At the DFT (PBEsol) level, diffusion of Pd along the Ru(0001)–TiN(111) coincidence boundary, TiN being Ti-terminated (near-coincidence 16:13 cell, rotated through 13.9°, TiN layer under 0.3% and 0.3% in-plane strain) (remark: the same calculation in r2SCAN missed its lab check; an idealized interface) shows a migration barrier of the Pd_Ru–V_Ru complex in the [2-1-10] direction of 2.50 eV and a migration barrier of the Pd_Ru–V_Ru complex in the [01-10] direction of 2.50 eV.
At the r2SCAN meta-GGA level, Pd diffusion in bulk hcp Ru (remark: this method missed its lab check) shows a migration energy of the substitutional palladium–ruthenium vacancy complex of 2.38 eV.